DFT results

DFT-LDA run on ZnC in P63/mmc, hexagonal, substitutional nickel on the zinc site (Ni_Zn), 25% Ni-doped finished: density of states within about 0.4 eV of the Fermi level = 0.314 states/eV per atom
GGA-PBEsol run on AuPd3YB in P6/mmm, hexagonal, substitutional hafnium on the yttrium site (Hf_Y) (18-fold site), 1 in every 6 substituted finished: density of states within about 0.4 eV of the Fermi level = 0.409 states/eV per atom